{"compound": "(010)-oriented HfSnO4 surface", "space_group": "Cmmm", "system": "3.4 Å thin film", "method": "PBE", "average distance from each atom to its closest neighbor [Å]": 2.055, "geometric slab thickness excluding atomic radii [Å]": 2.603, "shortest interatomic distance [Å]": 2.038}
{"compound": "(11-20)-oriented BeTiB surface", "space_group": "P-6m2", "system": "4.9 Å thin film", "method": "PBE", "average distance from each atom to its closest neighbor [Å]": 1.992, "geometric slab thickness excluding atomic radii [Å]": 3.364, "shortest interatomic distance [Å]": 1.794}
{"compound": "(110)-oriented rock-salt tantalum(IV) carbide surface", "system": "4.7 Å thin film", "method": "PBEsol", "average distance from each atom to its closest neighbor [Å]": 2.170, "geometric slab thickness excluding atomic radii [Å]": 3.165, "shortest interatomic distance [Å]": 2.113}
{"compound": "(10-10)-oriented NiCoS2 surface", "space_group": "P-3m1", "system": "5.8 Å thin film", "method": "PBEsol", "average distance from each atom to its closest neighbor [Å]": 2.225, "geometric slab thickness excluding atomic radii [Å]": 4.617, "shortest interatomic distance [Å]": 2.180}
{"compound": "cadmium dichloride (CdCl2)", "space_group": "R-3m", "system": "2D sheet, 1L nanosheet", "method": "PBE+D3(BJ)", "average distance from each atom to its closest neighbor [Å]": 2.656, "vertical distance between the top and bottom atoms [Å]": 2.912, "lattice constant a [Å]": 3.848}
{"compound": "hafnium(IV) oxide (HfO2)", "system": "(100)-oriented film, ~9 Å thick, outermost Hf replaced by Ti", "method": "LDA", "average distance from each atom to its closest neighbor [Å]": 1.964, "vertical distance between the top and bottom atoms [Å]": 7.028, "first-neighbor distance from a substitutional site to the film's host atoms [Å]": 1.849}
{"compound": "(001)-oriented orthorhombic nickel monogermanide surface", "space_group": "Pnma", "system": "11.7 Å thin film", "method": "PBE", "average distance from each atom to its closest neighbor [Å]": 2.364, "geometric slab thickness excluding atomic radii [Å]": 10.53, "shortest interatomic distance [Å]": 2.346}
{"compound": "tantalum tetratelluride (TaTe4)", "space_group": "P4/mcc", "system": "(110)-oriented surface, 9.2 Å thin film", "method": "PBEsol", "average distance from each atom to its closest neighbor [Å]": 2.832, "geometric slab thickness excluding atomic radii [Å]": 8.373, "shortest interatomic distance [Å]": 2.826}